Computed values

With DFT (LDA), we obtain for tetragonal-phase ZrO2 with space group P42/nmc (at zero stress) (remark: not checked against measurements) an orientationally averaged ε∞ of 5.60. Calculations on 1,2-ethanedithiol adsorbed on methylated a-SiO2 representing SiOCH, with surface densities of 2.8 nm⁻² for Si-CH3 and 1.4 nm⁻² for OH (1.45 nm² periodic slab model) with ωB97M-V//r2SCAN+rVV10 (remark: not checked against measurements; one patch of a glass that a learned potential made; the slab may have a lower form) yield an energy change on adsorption of the intact molecule (negative if bound) of -0.82 eV. Calculations on cyclo[CCHCH2CHCHCHCHCH] adsorbed on θ-phase CuAl2(001) with Al termination with rev-vdW-DF2 (remark: this method missed its lab check) yield a reaction energy of formation from gaseous CH4 and gaseous H2 of 8.57 eV. Calculations on HfO2:(La,F) in the polar Pca2₁ phase, 12.5% cation-site La and 6.25% anion-site F (zero external stress, single Hf28La4O60F4 SQS cell, lowest-lying free (unconstrained) switching path found, 32-f.u. cell) with HSE06 on r2SCAN+rVV10 geometries (remark: not checked against measurements) yield a polarization reversal barrier of 46.8 meV per formula unit.